[DD-PBE0 on HSE06 geometries] aluminum nitride, Hf incorporated on the Al sublattice, charge 0, spin 1/2, about Cs symmetry, nucleus: Al with 4 N at 1.87 to 1.89 Å, 3.26 Å from the atom with the most spin (remark: the isotropic part lacks core polarization): a_iso(²⁷Al) = 35.3 MHz, axial part b of the aluminum-27 hyperfine interaction (A∥ = A_iso + 2b) = 1.69 MHz